DFT results

Task: estimate the r²SCAN+rVV10 result for the reaction In-O + H2 → In-H + H-O of one molecule with one In-O bond in amorphous InGaZnO4 (at one 2.26 Å bond picked as typical, with the attacked In bonded to 6 O, and the leaving O to 2 Zn and 2 In at angles of 90°, 99° and 132° to the bond, in the product) (remark: a learned potential made the glass; other bonds change too; reducing the cations instead may be far more favourable).
Answer: net charge on the attacked In by Bader partitioning 1.79 e, atoms-in-molecules (AIM) net charge of the leaving oxygen -1.30 e, QTAIM charge of the molecule's attacking H atom -0.39 e and transferred-H Bader charge 0.62 e